DFT results

Compound & Case & Functional & Remark & Conduction band minimum below the vacuum level [eV] \\
\hline
ZnGeBr5Cl & sheet & HSE06@PBE & doubtful & 5.08 \\
In$_{2}$Sb$_{4}$Te$_{9}$ & free-standing 2D crystal & PBEsol & - & 4.76 \\